DFT results

Cd$_{5}$Se$_{2}$Te$_{3}$ [R3m, no. 160] / LDA / ΔH$_{f}$ -0.3 eV/atom
Hf$_{4}$CN [I$\bar{4}$m2, no. 119] / GGA-PBEsol / ΔH$_{f}$ -1.0 eV/atom
HgPbZn$_{3}$S$_{3}$Te$_{2}$ [Cm, no. 8] / MACE-MPA-0+D3(BJ) (machine-learned potential) / ΔH$_{f}$ -0.4 eV/atom
gallium aluminum oxide GaAlO$_{3}$ [R$\bar{3}$, no. 148] / SCAN (remark: doubtful: it includes the strain energy of another functional's geometry) / ΔH$_{f}$ -2.8 eV/atom